DFT results

Calculations on Mg2Pt9Ir (space group P4/mmm) with optB86b-vdW yield a formation energy of -0.36 eV atom⁻¹.
With r2SCAN+SOC, we obtain for Zn2InSn2 (space group I4/mmm) a formation energy of 0.15 eV atom⁻¹.
Calculations on Sn2Cd3Se3Te2 (space group R-3m) with r2SCAN yield a formation energy of -0.45 eV atom⁻¹.
Calculations on ordered Ta0.25Nb0.75N (space group C2/m) with PET-OMat-S (machine-learned potential) yield a formation energy of -1.08 eV atom⁻¹.
With HSE06, we obtain for Fe2CoNi2Ir7 (space group Cmm2) (remark: doubtful) a formation energy of -0.08 eV atom⁻¹.
With MACE-MPA-0 (machine-learned potential), we obtain for Cs2Rb2KCuSb2 (space group R-3m) a formation energy of -0.32 eV atom⁻¹.
With r2SCAN, we obtain for In7GaP5As3 (space group P3m1) a formation energy of -0.37 eV atom⁻¹.
With LDA, we obtain for MnFe3 (space group Pmma) (remark: doubtful: it includes the strain energy of another functional's geometry) a formation energy of 0.06 eV atom⁻¹.
Calculations on BaMgZnGa2 (space group C2) with r2SCAN yield a formation energy of -0.38 eV atom⁻¹.
Calculations on ordered W0.75Mo0.25S2 (space group P-6m2) with SG4 (remark: doubtful: it includes the strain energy of another functional's geometry) yield a formation energy of -0.89 eV atom⁻¹.
Calculations on CrTa2CN2 (space group I4/mmm) with PBEsol yield a formation energy of -0.74 eV atom⁻¹.
Calculations on Ti3Ta3Si4 (space group Amm2) with PBEsol yield a formation energy of -0.79 eV atom⁻¹.
With PBEsol, we obtain for LaPtPdIn2 (space group P4/nmm) a formation energy of -0.71 eV atom⁻¹.
Calculations on NiPtF6 (space group P312) with PBEsol yield a formation energy of -1.45 eV atom⁻¹.
With PBEsol, we obtain for W2CoPt4Cu (space group P4/mmm) a formation energy of 0.03 eV atom⁻¹.
Calculations on KHgF3 (space group Pm-3m) with PET-MAD-S 1.6 (machine-learned potential) yield a formation energy of -2.14 eV atom⁻¹.
Calculations on TaTi2 (space group Fd-3m) with r2SCAN+rVV10 (remark: doubtful: it includes the strain energy of another functional's geometry) yield a formation energy of 0.19 eV atom⁻¹.
Calculations on Zr4Ni4Si3Ge (space group Pm) with PET-OMat-S (machine-learned potential) yield a formation energy of -0.88 eV atom⁻¹.
Calculations on V5RhSi2 (space group P-4m2) with RPA@r2SCAN yield a formation energy of -0.54 eV atom⁻¹.
With PBEsol, we obtain for OsAlO4 (space group P2_1/c) (remark: doubtful) a formation energy of -1.87 eV atom⁻¹.
Calculations on RuIrCo (space group P3m1) with PET-OMat-S (machine-learned potential) yield a formation energy of 0.03 eV atom⁻¹.
With PBEsol, we obtain for AuCuSb2O2Se2 (space group P-4m2) a formation energy of -0.58 eV atom⁻¹.
Calculations on W3MoS2Se4Te2 (space group P3m1) with HSE06+D3(BJ) (remark: doubtful: it includes the strain energy of another functional's geometry) yield a formation energy of -0.57 eV atom⁻¹.
With r2SCAN+D3(BJ), we obtain for TaRe3S4Te4 (space group Pm) a formation energy of -0.39 eV atom⁻¹.
With PET-OMat-S (machine-learned potential), we obtain for MoPtPdCu (space group F-43m) a formation energy of 0.04 eV atom⁻¹.
Calculations on Pt3AgCu4In4 (space group P3m1) with AM05 (remark: doubtful: it includes the strain energy of another functional's geometry) yield a formation energy of -0.09 eV atom⁻¹.
Calculations on HfScCu2Si2 (space group P2_1/m) with SG4 (remark: doubtful: it includes the strain energy of another functional's geometry) yield a formation energy of -0.72 eV atom⁻¹.
Calculations on Hf3ZrC2Te2 (space group P3m1) with rSCAN (remark: doubtful: it includes the strain energy of another functional's geometry) yield a formation energy of -1.02 eV atom⁻¹.
Calculations on TiTaW3 (space group Fmm2) with r2SCAN+rVV10 (remark: doubtful: it includes the strain energy of another functional's geometry) yield a formation energy of -0.02 eV atom⁻¹.
With MACE-MPA-0 (machine-learned potential), we obtain for CoNiAg2 (space group P-6m2) a formation energy of 0.37 eV atom⁻¹.
With RPA@r2SCAN, we obtain for CuCN2 (space group P6_3/mmc) a formation energy of 0.48 eV atom⁻¹.
Calculations on Ag2Bi2ZrO4Se2 (space group I4/mmm) with r2SCAN+rVV10 (remark: doubtful: it includes the strain energy of another functional's geometry) yield a formation energy of -1.53 eV atom⁻¹.